{"compound": "reaction MoO2(acac)2* → MoO2(acac)* + acac* on Mo(321)", "system": "acac: acetylacetonate", "method": "rev-vdW-DF2", "remark": "the barrier may be far too high, as the path may not begin at the reactant's lowest pose; the saddle is mainly another motion than the bond's breaking", "Mo–O distance in the transition state, breaking bond [angstrom]": 2.11, "magnitude of the imaginary frequency at the transition state in the rigid-slab approximation [cm⁻¹]": 67, "net Bader charge of the adsorbate at the transition state [e]": -2.29, "ZPE correction to the forward barrier [eV]": 0.06}